reaction of MoBr$_{4}$(g) with 3 SiH$_{3}$Cl(g) to give MoSi$_{2}$(s), SiBr$_{4}$(g), 3 H$_{2}$(g) and 3 HCl(g) by rev-vdW-DF2 (remark: this method missed its lab check, putting depositions too far uphill) -> electronic reaction energy -1.72 eV, reaction free energy with each gas at 1 bar (200 °C) -3.07 eV, reaction free energy with each gas at 1 bar (300 °C) -3.32 eV, reaction free energy with each gas at 1 bar (400 °C) -3.58 eV
Cl at the (11-24)[1-100] symmetric tilt grain boundary in hcp Ru, one solute atom per 0.65 nm² by DFT-r2SCAN (remark: this method missed its lab check) -> segregation energy from a substitutional site in bulk Ru (negative if bound) (most stable site) -1.89 eV
HfF4(100), reaction Hf* + 4 F* + H2O(g) → Hf vacancy + HfF3(OH)(g) + HF(g) at a top Hf atom (originally bonded to 6 F), 1.52 nm² cell by RPBE//r2SCAN+rVV10 (remark: r2SCAN+rVV10 missed its lab check on which materials etch) -> overall reaction energy per atom removed 1.34 eV
gaseous Al(tBu)2, name: bis(tert-butyl)aluminium by binary-encounter-Bethe (BEB) theory on Hartree-Fock orbitals with an ωB97M-V threshold (remark: this method missed its lab check) -> peak total electron-impact ionization cross section 25.1 Å²